Computed values

## alpha-quartz SiO2 (space group P3221), C on O's site next to Ga on Si's site, charge -1, spin 1, about C1 symmetry, nucleus: O with 1 Si at 1.57 Å and 1 Ga at 1.82 Å, 2.97 Å from the atom with the most spin
r2SCAN on HSE06 geometries results
CQ(¹⁷O): -4.11 MHz
spin density integrated over the atom's Voronoi cell: 0.024 electrons

## m-hafnium oxide, Ni-for-Hf substitution, charge -2, spin 1, about C1 symmetry, nucleus: O with 2 Hf at 2.00 to 2.06 Å and 1 Ni at 2.09 Å, 2.09 Å from the atom with the most spin
r2SCAN on HSE06 geometries results
CQ(¹⁷O): -1.78 MHz
spin density integrated over the atom's Voronoi cell: 0.043 electrons

## wurtzite zinc oxide (space group P6₃mc, no. 186), C-for-O substitution, charge 0, spin 1, about C1 symmetry, nucleus: O with 4 Zn at 1.98 to 2.01 Å, 3.15 Å from the atom with the most spin
PBEsol on HSE06 geometries results
remark: the sign means little, as η is near 1
CQ(¹⁷O): -0.36 MHz

## InGaZnO₄ (IGZO) (space group P2/m, no. 10), Zn on the Ga site, Ga and Zn ordered in rows, charge +1, spin 1, about Cs symmetry, nucleus: O with 1 Ga at 1.93 Å and 2 Zn at 2.05 to 2.08 Å, with the most spin, mean of 2 alike
r2SCAN on HSE06 geometries results
remark: a mean over unlike nuclei or directions
CQ(¹⁷O): -2.66 MHz
spin density integrated over the atom's Voronoi cell: 0.344 electrons

## alpha-alumina, complex formed by an O vacancy defect and a N-for-O substitution, charge +2, spin 1/2, about C1 symmetry, nucleus: O with 4 Al at 1.83 to 2.03 Å, 2.78 Å from the atom with the most spin
r2SCAN on HSE06 geometries results
CQ(¹⁷O): 2.13 MHz
spin density integrated over the atom's Voronoi cell: 0.033 electrons

## bixbyite In2O3 (space group Ia-3), C on O's site next to a vacancy of O, charge +1, spin 1/2, about C1 symmetry, nucleus: O with 4 In at 2.12 to 2.26 Å, 2.92 Å from the atom with the most spin
r2SCAN on HSE06 geometries results
remark: this charge is never the stable one
CQ(¹⁷O): 1.78 MHz
spin density integrated over the atom's Voronoi cell: 0.051 electrons

## β-gallium oxide (space group C2/m, no. 12), Cu-for-Ga substitution, charge -1, spin 1/2, on the Ga site with 6 O at a mean 2.00 Å, about C1 symmetry, nucleus: O with 3 Ga at 1.84 to 2.02 Å and 1 Cu at 2.21 Å, 2.21 Å from the atom with the most spin
DD-PBE0 on HSE06 geometries results
remark: the sign means little, as η is near 1
CQ(¹⁷O): 3.32 MHz

## rutile titanium dioxide (space group P4₂/mnm, no. 136), complex formed by an O vacancy defect and an Al-for-Ti substitution, charge 0, spin 1/2, about C1 symmetry, nucleus: O with 3 Ti at 1.86 to 2.00 Å, 2.0 Å from the atom with the most spin
HSE06 results
remark: the sign means little, as η is near 1
CQ(¹⁷O): 1.24 MHz
EFG asymmetry parameter η: 0.92

## baddeleyite (zirconia), Ge-for-Zr substitution, charge +1, spin 1/2, about C1 symmetry, nucleus: O with 1 Ge at 1.92 Å and 3 Zr at 2.26 to 2.79 Å, 2.47 Å from the atom with the most spin
r2SCAN on HSE06 geometries results
CQ(¹⁷O): -4.29 MHz
spin density integrated over the atom's Voronoi cell: 0.116 electrons

## wurtzite AlN (space group P63mc), interstitial O, charge -1, spin 1/2, about Cs symmetry, nucleus: O with 3 Al at 1.73 to 1.96 Å, part of the defect, 2.03 Å from the atom with the most spin
r2SCAN on HSE06 geometries results
remark: this charge is never the stable one
CQ(¹⁷O): -2.64 MHz
spin density integrated over the atom's Voronoi cell: 0.237 electrons

## rock salt magnesium oxide, B-for-Mg substitution, charge 0, spin 1/2, about C3v symmetry, nucleus: O with 6 Mg at 2.09 to 2.12 Å, 2.99 Å from the atom with the most spin
r2SCAN on HSE06 geometries results
CQ(¹⁷O): 0.49 MHz
spin density integrated over the atom's Voronoi cell: 0.002 electrons

## zircon-type hafnium silicate, F-for-O substitution, charge 0, spin 1/2, about Cs symmetry, nucleus: O with 1 Si at 1.65 Å and 2 Hf at 2.15 to 2.18 Å, 2.65 Å from the atom with the most spin
PBEsol on HSE06 geometries results
remark: this charge is never the stable one; the sign means little, as η is near 1
CQ(¹⁷O): -2.45 MHz

## HfZrO₄ (HZO) (space group Pc, no. 7), complex formed by an O vacancy defect and an Al-for-Hf substitution, polar orthorhombic phase, Hf and Zr in alternate (001) planes, charge 0, spin 1/2, on the O site with 2 Hf and 2 Zr at a mean 2.19 Å, about C1 symmetry, nucleus: O with 2 Hf at 2.14 to 2.21 Å and 2 Zr at 2.14 to 2.26 Å, 2.21 Å from the atom with the most spin
r2SCAN on HSE06 geometries results
CQ(¹⁷O): -1.46 MHz
spin density integrated over the atom's Voronoi cell: 0.056 electrons

## alpha-quartz germanium dioxide (space group P3₁21, no. 152), interstitial H, charge 0, spin 1/2, about C1 symmetry, nucleus: O with 2 Ge at 1.73 to 1.79 Å, 1.79 Å from the atom with the most spin
r2SCAN on HSE06 geometries results
remark: this charge is never the stable one
CQ(¹⁷O): -7.91 MHz
spin density integrated over the atom's Voronoi cell: 0.050 electrons

## β-silicon nitride, complex formed by a N vacancy defect and an O-for-N substitution, charge +1, spin 1/2, on the N site with 3 Si at a mean 1.73 Å and the N site with 3 Si at a mean 1.74 Å, about Cs symmetry, nucleus: O with 2 Si at 1.68 Å, part of the defect, 2.38 Å from the atom with the most spin
r2SCAN on HSE06 geometries results
remark: this charge is never the stable one
CQ(¹⁷O): 5.00 MHz
spin density integrated over the atom's Voronoi cell: 0.037 electrons

## cubic yttrium oxide, N-for-O substitution, charge +3, spin 1, about C1 symmetry, nucleus: O with 1 N at 1.26 Å and 3 Y at 2.38 to 2.65 Å, 1.26 Å from the atom with the most spin
r2SCAN on HSE06 geometries results
remark: this charge is never the stable one
CQ(¹⁷O): -7.85 MHz
spin density integrated over the atom's Voronoi cell: 0.523 electrons